compound  symmetry  system  method  remark  result
Ti2N2ClBr  No. 25  -  PBE+D2  doubtful: it includes the strain energy of another functional's geometry  formation energy -1.60 eV per atom
FeCo4  No. 139  uniaxially strained by -2% along [100]  DFT (PBE)  -  electronic density of states near the Fermi level (within about 0.2 eV) 0.934 states/eV per atom; spin polarization ratio near the Fermi energy -58.01 %; largest single-site spin moment (m_max) 2.442 μ_B
Fe2Co2Ni  No. 160  -  DFT (PBEsol)  doubtful  electronic density of states near the Fermi level (within about 0.2 eV) 1.078 states/eV per atom
TaMo3N4  No. 166  -  PET-OMat-S (machine-learned potential)  -  lowest zone-center optical phonon frequency (negative if imaginary) -32.93 1/cm